[SevenNet-0 (machine-learned potential)] SnSiO4 (P2): cell volume per atom = 16 Å3/atom